Calculations on an individual tantalum atom adsorbed on the (111) surface of iridium under an equibiaxial compressive strain of 1.5% with transition-state theory on PBEsol with r2SCAN+rVV10's prefactor (remark: not checked against measurements) yield a rate per path of hopping in the easiest direction (25 °C) of 1200 s⁻¹, a rate per path of hopping in the easiest direction (100 °C) of 92000 s⁻¹, a rate per path of hopping in the easiest direction (250 °C) of 1.2e+07 s⁻¹ and a rate per path of hopping in the easiest direction (400 °C) of 1.9e+08 s⁻¹.
With transition-state theory on r2SCAN+rVV10, we obtain for a single Sb adatom on Mg(0001) (remark: this method missed its lab check on barriers) a rate per path of hopping in the easiest direction (25 °C) of 2.2e+10 s⁻¹ and a rate per path of hopping in the easiest direction (100 °C) of 5.5e+10 s⁻¹.